DFT results

HSE06 predicts that valence-band holes in Dy1 I1 S1 in Pmmn has a maximum S²σ/τ at room temperature of 13 ×10¹⁰ W/(m K² s), a maximum S²σ/τ at 600 K of 30 ×10¹⁰ W/(m K² s) and a maximum S²σ/τ at 900 K of 46 ×10¹⁰ W/(m K² s).
r²SCAN+SOC gives electrons in Cu3AsSeS3 in Cm (remark: The undoped crystal's own electrons and holes change the coefficient by 10 μV/K or more up to 10²⁰ per cm³ at 300 K, up to 10²⁰ at 600 K and up to 10²¹ at 900 K, and the second set's often at heavier doping and lower temperature too. Those values, of which some even have their sign reversed, hang on the overlap, and on giving electrons and holes the same relaxation time. r2SCAN can close a real gap. HSE06 gives these bands a gap of 0.39 eV) a Seebeck coefficient at room temperature and a carrier concentration of 1e+18 cm⁻³ of 34 μV/K, a Seebeck coefficient at room temperature and a carrier concentration of 1e+19 cm⁻³ of 31 μV/K, a Seebeck coefficient at room temperature and a carrier concentration of 1e+20 cm⁻³ of 6 μV/K and a Seebeck coefficient at room temperature and a carrier concentration of 1e+21 cm⁻³ of -28 μV/K.
HSE06+SOC gives conduction electrons in Al1 Hf1 Ir1 Ru1 in F-43m a Seebeck coefficient at 600 K and a carrier concentration of 1e+18 cm⁻³ of -301 μV/K, a Seebeck coefficient at 600 K and a carrier concentration of 1e+19 cm⁻³ of -478 μV/K, a Seebeck coefficient at 600 K and a carrier concentration of 1e+20 cm⁻³ of -290 μV/K and a Seebeck coefficient at 600 K and a carrier concentration of 1e+21 cm⁻³ of -105 μV/K.
r2SCAN predicts that F5 K1 Pd2 in Pnma (calculated at 300 K) has a 3rd-order/2nd-order force ratio in percent for thermal displacements with classical statistics of 24, a percentage contribution of four-phonon processes to the scattering of heat-carrying phonons of 23 and a percentage of lattice thermal conductivity from wave-like tunnelling of 38.